Simulation summary

At the r2SCAN level, Ag2MgSnS4 (space group #111) shows a volume of 24 Å³ per atom.